At the r2SCAN+rVV10 level, a rearranged form of fluorinated wurtzite ZnO(10-10), with F, after adsorbing 1.5 HF per nm² (1.34 nm² cell) (remark: a rebuilt layer, which a real surface needn't reach; from a provisional projection) shows an ICOHP_avg(F–Zn) for introduced F bound to 3 Zn (the highest of them more than 0.6 Å above that F) of -1.16 eV and an ICOBI_avg(F–Zn) for introduced F bound to 3 Zn (the highest of them more than 0.6 Å above that F) of 0.13.